First-principles data

RhCoCuAl3 in Amm2, (010) surface, 10.4 Å film by LDA -> work function 4.83 eV
intermetallic Sc3Au2CuZn3 in P-62m, (10-10) facet, film thickness 6.1 Å by r2SCAN -> work function 3.49 eV